First-principles data

Task: estimate the HSE06 on r2SCAN geometries result for a Ga atom (with a share of the trapped electrons; neighbours O at 1.84, 1.89 and 1.94 Å; nearest metal Ga at 2.47 Å; 4.33 Å from the defect) at interstitial H (charge -1; as a hydroxyl; nearest metals Zn at 2.4 Å, Zn at 2.5 Å, Ga at 2.6 Å, Zn at 2.7 Å and Ga at 2.9 Å) in amorphous Ga-Zn oxide (Ga:Zn = 1:1) (remark: such values missed their lab check; a learned potential made the glass; metals trap two of the electrons).
Answer: quadrupole coupling C_Q of ⁷¹Ga 25.5 MHz and field-gradient asymmetry η 0.61

Task: estimate the PBEsol + Kubo-Greenwood result for antisite disorder in Zr-Al compound Zr3Al [Pm-3m] (degree of long-range order η = 0.00, 1 for perfect order, 0 for a random alloy, no lattice vibrations, isotropic average) (remark: not checked against measurements; a cell changed shape, which a film might not allow).
Answer: residual resistivity 113 μΩ cm

Q: What does r2SCAN ΔSCF on r2SCAN+rVV10 geometries give for a surface Si atom (bonded to 3 Co and 2 Si, and to Cl of the adsorbate; level with the adsorbate-free surface's top heavy atom) beside reacted SnCl4 (split into Cl2Sn (on Co and Si) and 2 × Cl (on Co and Si)) on bare CoSi2(111), ending in a Si-Co-Si trilayer (coverage 0.91 per nm²) (remark: its lab check passed, but had no case like this; other products may be lower)?
A: The core-level Si 2p3/2 binding energy (from the Fermi level, calibrated to one measured line) is 99.68 eV, the core-level Si 2p3/2 binding-energy shift (relative to the substrate's own line) is 0.29 eV, the initial-state part of the Si 2p3/2 shift (relative to the substrate's own line) is 0.34 eV and the final-state (screening) part of the Si 2p3/2 shift (relative to the substrate's own line) is -0.05 eV.

Task: estimate the PBEsol on HSE06 geometries result for the silicon–magnesium complex (Si(Hf)–Mg(Hf)) in hafnium(IV) oxide (HfO2) [Pca21] (charge -1, spin 1/2, about C1 symmetry, nucleus: Hf with 7 O at 2.03 to 2.44 Å, 2.44 Å from the atom with the most spin) (remark: this charge is never the stable one; the electron may be partly the host's own; the isotropic part lacks core polarization).
Answer: isotropic ¹⁷⁷Hf hyperfine coupling a -4.50 MHz and axial ¹⁷⁷Hf hyperfine coupling b (A∥ = a + 2b) -0.12 MHz

Task: estimate the LC-ωPBE-D3(BJ)/SMD//B3LYP-D4 result for the aqueous-phase reaction SiH3-SiH3 + OH⁻ (Si–Si cleavage, Si cluster model) (associative attack at 1 molar etchant, with 4 more water molecules included explicitly) (remark: this method missed its lab check).
Answer: Gibbs energy barrier at 25 °C (largest rise from the reactants or any minimum reached first) 60.8 kJ/mol and log10 of the Eyring rate per bond in s⁻¹ (25 °C, 1 mol/L of etchant) 2.1

Q: What does HISS give for a selenium dopant on an oxygen site (Se(O)) in baddeleyite (zirconium(IV) oxide) (O site surrounded by 3 Zr atoms averaging 2.09 Å away, m_tot(q = 0) = 0 μB, m_tot(q = -1) = 1 μB) (remark: such values missed their lab check)?
A: The vertical photoionization energy (electron release from charge -1) is 1.30 eV.

Q: What does rev-vdW-DF2 give for an ordered monolayer of the carboxylic acid C8H8O2 (R-COOH → RCOO* + H*, R = benzyl, H* on a surface anion) on pristine (001) facet of monoclinic-phase WO3 (remark: not checked against measurements; a small difference, which magnifies errors; at one density or more, protons moved, so the layer isn't quite the equation's product)?
A: The reaction energy per added molecule (on going from 1.84 to 3.69 per nm², negative if favourable) is -1.7 eV.

Task: estimate the B2GP-PLYP-D3(BJ)//ωB97X-D3(BJ) result for the gas-phase dissociative ionization e⁻ + PtHMe(cod) → PtH(cod) + CH3⁺ + 2 e⁻ (cod: 1,5-cyclooctadiene) (remark: not checked against measurements).
Answer: thermochemical threshold energy at 0 K 12.88 eV

Q: What does r2SCAN on HSE06 geometries give for the phosphorus–manganese complex (P(N)–Mn(Ga)) in gallium mononitride (GaN) (charge +2, spin 1, about C3v symmetry, nucleus: N with 1 Mn at 1.80 Å and 3 Ga at 2.02 to 2.04 Å, 1.8 Å from the atom with the most spin, mean of 3 alike)?
A: The quadrupole coupling eQVzz/h of ¹⁴N is 0.52 MHz and the net spin on the atom (in its Voronoi cell) is -0.030 electrons.

Q: What does r2SCAN with HSE06 band edges give for an aluminum dopant on a tin site (Al(Sn)) in dizinc stannate (Zn2SnO4) [P4122] (remark: may be too deep; the host's gap may be too narrow; the carriers probably lie mostly on the host's atoms; this method missed its lab check)?
A: The transition level above valence band (0/-1) is 1.26 eV and the transition level below conduction band (0/-1) is 2.01 eV.

Q: What does TASK on r2SCAN+rVV10 geometries give for a metal-ferroelectric-metal stack of (111)-oriented Pca2_1 Hf0.5Zr0.5O2 and Ir(111) electrodes at zero bias (6 cation planes thick, ordered alloy, fcc Ir strained to fit the film, abrupt single-domain model, polarization counted from cubic fluorite, with 1/2 H added for each outermost cation at its top interface, polarized away from the top interface) (remark: not checked against measurements)?
A: The shift of the top interface's electron barrier from the stoichiometric interface's is 0.10 eV.

Q: What does harmonic transition-state theory on rev-vdW-DF2 give for the reaction BHCl2* → BCl2* + H* on Rh(100) (remark: this method missed its lab check on barriers; the saddle is mainly another motion than the bond's breaking; further bonds break past the saddle)?
A: The log10 of the forward rate constant in s⁻¹ (200 °C) is 12.7, the log10 of the forward rate constant in s⁻¹ (300 °C) is 12.7, the log10 of the forward rate constant in s⁻¹ (400 °C) is 12.7, the log10 of the backward rate constant in s⁻¹ (300 °C, per site at unit coverages) is 9.7 and the log10 of the reaction probability per collision from the gas (300 °C) is 0.0.

Q: What does LAK on r2SCAN geometries give for an O atom (bonded to 2 In and 2 Zn; 3.03 Å from the defect) at interstitial H (charge -1; as H on metal; nearest metals Zn at 1.6 Å, Zn at 2.2 Å, Zn at 2.7 Å, In at 2.8 Å and Zn at 3.0 Å) in amorphous In-Zn oxide (In:Zn = 2:1) (remark: such values missed their lab check; a learned potential made the glass; usually not the lowest form at this charge; includes a lasting rearrangement of the glass)?
A: The quadrupole coupling C_Q of ¹⁷O is 3.24 MHz.

Q: What does HSE06-D3(BJ)//r2SCAN+rVV10 give for the reaction O-AlEt2* + O3 → O-AlEt(CH2CH2-OOOH)* (oxidant's insertion; following O-H* + AlEt3 → O-AlEt2* + C2H6; the grafted Al is bonded to one O and one OH of the surface) on alpha-cristobalite SiO2 (101) surface, single silanol coverage 4.9 /nm² (periodic surface cell, 1.63 nm²) (remark: not checked against measurements; a structure isn't fully relaxed; an electron probably moves on adsorption; its electronic state is in doubt; the surface has already gained unpaired spins)?
A: The adsorption energy before reaction (negative if bound) is -1.30 eV.

Task: estimate the RPBE ΔSCF on r2SCAN+rVV10 geometries result for an S atom (bonded to C, and to 2 Mo of the surface) of intact adsorbed COS on uncovered (110) face of molybdenum (areal coverage of 0.89 per square nanometer) (remark: its lab check passed, but had no case like this; partly dissociated, with a bond stretched by over 18%; at best metastable, as a reacted form is lower).
Answer: core-level S 2p3/2 binding energy (from the Fermi level, calibrated to one measured line) 161.99 eV

Task: estimate the r²SCAN result for magnesium difluoride (MgF2) [P42/mnm] (rutile structure, shear on the (010) plane in the [001] direction, remaining stresses relaxed to zero).
Answer: lowest phonon frequency (over a small supercell's wavevectors without the translations, negative if imaginary, at 31.5% shear strain) 2.83 THz

Task: estimate the r²SCAN result for an O atom (bonded to 2 Ga and 1 Zn; 2.72 Å from the defect) at an O vacancy holding one H (charge -1; as H on metal; the missing O was bonded to 1 Ga and 3 Zn; nearest metals Ga at 1.8 Å, Zn at 2.0 Å, Zn at 2.0 Å, Zn at 2.6 Å and In at 3.3 Å) in amorphous indium gallium zinc oxide with an atomic ratio of In:Ga:Zn = 1:3:6 (remark: not checked against measurements; a learned potential made the glass; it may ionize in a larger cell; metals trap two of the electrons, and in HSE06 such forms are almost never as stable as charge +1; without the cell's charged background, about 0.2 eV higher per unit of positive charge; with the core hole its sign may differ).
Answer: initial-state O 1s binding-energy shift (relative to its element's mean in the defect-free film) -0.10 eV and initial-state O 1s binding-energy shift (relative to the same atom without the defect) 0.09 eV

Task: estimate the B3LYP-D4/C-PCM with no outer waters result for the uncharged aqueous species [Ga(H2PO4)3(H2O)3] (octahedral, singlet, ligand bound by 3 phosphoryl O, protonated at phosphoryl O ×6; ligand, in any protonation state: phosphate) (remark: a structure keeps a stray imaginary mode).
Answer: shortest bond length from Ga to the ligand's phosphoryl O 1.929 Å, longest bond length from Ga to the ligand's phosphoryl O 1.945 Å, shortest bond length from Ga to water 2.027 Å and longest bond length from Ga to water 2.070 Å

Task: estimate the binary-encounter-Bethe (BEB) theory on G0W0 levels//ωB97X-D3(BJ) result for gaseous Si(NMe2)3(OH) (name: tris(dimethylamino)(hydroxy)silane) (remark: this method missed its lab check).
Answer: peak total electron-impact ionization cross section 31.0 Å²

Task: estimate the HISS result for a chromium dopant on a lanthanum site (Cr(La)) in hexagonal lanthanum sesquioxide [P-3m1] (overall spin moment 3 μB when the defect charge is 0, 4 μB when it is -1) (remark: such values missed their lab check).
Answer: relaxation energy (charge 0, from the geometry of charge -1) 1.86 eV and relaxation energy (charge -1, from the geometry of charge 0) 2.04 eV

Q: What does r2SCAN+rVV10//rev-vdW-DF2 give for the AlH3Cl* → AlH2Cl* + H* step on the (001) face of Al/Cu-terminated η2-CuAl, indexed with b < c < a (remark: the same calculation in rev-vdW-DF2 missed its lab check)?
A: The activation barrier from the adsorbed reactant is 0.62 eV.

Q: What does r2SCAN molecular dynamics give for the recoil ejection of F from the surface of fluorinated α-Al2O3(0001), with 15.3 bridging F per nm², then modified (O replaced by 2 F: 0.7 per nm²) (kick along the outward normal to the F atom, which has 1 F-Al bond to the surface and is outermost, 1.37 nm² cell at 0 K) (remark: not checked against measurements; from the kinematics of one elastic head-on hit from behind, so not a sputtering threshold)?
A: The minimum He ion energy to give the threshold recoil is 14.2 eV, the minimum Ne ion energy to give the threshold recoil is 8.17 eV, the minimum Ar ion energy to give the threshold recoil is 9.34 eV, the minimum Kr ion energy to give the threshold recoil is 13.5 eV, the minimum Xe ion energy to give the threshold recoil is 18.5 eV and the minimum electron energy to give the threshold recoil is 66.4 keV.

Task: estimate the LAK on r2SCAN geometries result for an O atom (bonded to 2 Ga and 1 Zn; 2.88 Å from the defect) at an O vacancy holding two H (charge 0; as two H on metals; the missing O was bonded to 3 Ga; nearest metals Ga at 1.8 Å, Ga at 2.1 Å, Ga at 2.2 Å, Ga at 3.1 Å and Zn at 3.4 Å) in gallium zinc oxide (amorphous, 5 Ga per 1 Zn) (remark: such values missed their lab check; a learned potential made the glass).
Answer: quadrupole coupling C_Q of ¹⁷O 4.93 MHz

Task: estimate the ωB97M-V/SMD//B3LYP-D4 result for the cleavage of the Si–Si bond in the Si cluster model SiH(SiH3)2-SiH3 by aqueous F⁻ (explicit solvation by 6 extra waters, 1 molar etchant, direct channel, not via an adduct) (remark: this method missed its lab check; the change with temperature is unreliable).
Answer: Gibbs energy barrier at 80 °C (largest rise from the reactants or any minimum reached first) 123.9 kJ/mol and log10 of the Eyring rate per bond in s⁻¹ (80 °C, 1 mol/L of etchant) -5.5

Task: estimate the r2SCAN-D4//ωB97X-D3(BJ) result for the protonolysis reaction HfI4 + (CH3)2NNH2 → Hf(CH3N(CH3)NH)I3 + HI in the gas phase (remark: the same calculation in ωB97M-V missed its lab check on activation energies).
Answer: transition-state enthalpy at 298 K (relative to the separated reactants, singlet path, step 2 of 2) -19.4 kJ/mol

Q: What does r2SCAN+rVV10 give for a surface N atom (bonded to 2 Si, and to C and Mo of the adsorbate; 0.3 Å below the adsorbate-free surface's top heavy atom) beside reacted Mo(CO)6 (split into C5MoO5 (on N and Si) and CO (on N and Si)) on clean β-Si3N4(0001) surface (areal coverage of 0.67 per square nanometer) (remark: the surface is metastable, as it has a lower form; other products may be lower)?
A: The shortest bond length N-Si is 1.80 Å, the longest bond length N-Si is 1.82 Å, the bond length N-C (to the adsorbate) is 1.44 Å and the bond length N-Mo (to the adsorbate) is 2.33 Å.

Q: What does HISS give for a manganese dopant on a titanium site (Mn(Ti)) in rutile titanium(IV) oxide [P42/mnm] (overall spin moment 4 μB when the defect charge is -1, 5 μB when it is -2) (remark: depends on the cell's size)?
A: The mass-weighted displacement ΔQ between the charge states (-1/-2) is 2.15 amu^½ Å and the largest displacement of an atom between the charge states (-1/-2) is 0.18 Å.

Q: What does rev-vdW-DF2 give for an ordered monolayer of the thiol C6HF5S (R-SH → RS* + ½ H2, R = pentafluorophenyl) on clean Al(111) single-crystal surface (grafting density 2.9 molecules/nm², 1 per simulation cell)?
A: The mean number of bonds to the surface is 2 per molecule and the mean bond length from the molecule's S to the surface's Al is 2.48 Å.

Q: What does PBEsol ΔSCF on r2SCAN geometries give for the silicon–arsenic complex (Si(C)–As(Si)) in 4H-carborundum (4H polytype, charge -1, on the C site with 4 Si at 1.88 to 1.90 Å and the Si site with 4 C at 1.88 to 1.89 Å, atom: Si with 3 Si at 2.17 to 2.19 Å and 1 As at 2.23 Å, part of the defect) (remark: such values missed their lab check; the frozen core may make Si's shifts 10 to 20% too large)?
A: The core-level Si 2p binding-energy shift (relative to the mean over Si's sites in the perfect crystal) is -2.56 eV.

Task: estimate the HSE06 on r2SCAN geometries result for an In atom (bonded to 5 O; 3.20 Å from the defect) at an O vacancy holding one H (charge +1; as H on metal; the missing O was bonded to 1 In and 2 Ga; nearest metals In at 1.6 Å, Ga at 1.9 Å, Ga at 3.2 Å, In at 3.2 Å and Ga at 3.3 Å) in amorphous In-Ga oxide (In:Ga = 2:1) (remark: such values missed their lab check, which had only other elements; a learned potential made the glass; includes a lasting rearrangement of the glass).
Answer: quadrupole coupling C_Q of ¹¹⁵In -244 MHz

Task: estimate the r2SCAN-D4//ωB97X-D3(BJ) result for the product complex of the gas-phase ligand exchange Ti(N(CH3)2)4 + Al(CH3)2Cl → Ti(N(CH3)2)3Cl + Al(N(CH3)2)(CH3)2 (singlet) (remark: not checked against measurements).
Answer: enthalpy at 298 K relative to the separated reactants -150.8 kJ/mol

Task: estimate the r²SCAN result for an O atom (bonded to 2 In, 1 Ga and 1 Zn; 3.99 Å from the defect) at interstitial H (charge +1; as a hydroxyl; nearest metals Zn at 2.5 Å, In at 2.6 Å, In at 2.7 Å, Zn at 2.9 Å and In at 3.1 Å) in amorphous indium gallium zinc oxide with an atomic ratio of In:Ga:Zn = 2:1:2 (remark: such values missed their lab check; a learned potential made the glass).
Answer: quadrupole coupling C_Q of ¹⁷O -1.65 MHz and field-gradient asymmetry η 0.70